First-principles data

Calculations on the (11-20) surface of NaBiS2 (space group R-3m) (4.0 Å film) with PBE+D3(BJ) yield an ionization energy of 4.83 eV.
With PBEsol, we obtain for the Br2KTl(11-20) surface (space group No. 164) (4.5-Å-thick slab) an ionization energy of 5.59 eV.
With PBEsol, we obtain for the AlAsInP(11-20) surface (space group No. 156) (4.1-Å-thick slab) an ionization energy of 5.62 eV.
With PBEsol, we obtain for the CaI2(001) surface (space group No. 58) (6.8-Å-thick slab) an ionization energy of 5.83 eV.